Simulation summary

PBE gives a free-standing 2D crystal of Ba4Zr3SnP4Cl4 (remark: doubtful) a work function of 3.5 eV.
LDA predicts that a (010)-oriented ScTiN2 surface (space group Pmmn) (film thickness 4.4 Å) has a work function of 2.6 eV.
PBEsol predicts that a (001)-oriented Zr2TaC2N surface (space group I4/mmm) (film thickness 6.8 Å) has a work function of 3.1 eV.
r2SCAN predicts that the (110) surface of HfTiGe2Si2 (space group F222) (8.6 Å film) has a work function of 4.1 eV.
PBEsol predicts that a (10-10)-oriented PdCo2Si6 surface (space group P-3m1) (film thickness 9.8 Å) has a work function of 5.0 eV.
PBEsol predicts that the (11-20) surface of TiP-type HfAs (space group P63/mmc) (3.8 Å film) has a work function of 4.7 eV.
PBEsol predicts that the (001) face of dititanium carbide (Ti2C) (space group Fd-3m) (film thickness 8.6 Å) has a work function of 3.9 eV.
PBE predicts that a neutral Se vacancy (next to 3 Ti) in a sheet of Ti3SnSe8 (36-atom cell) (remark: doubtful) has a work function of 5.1 eV.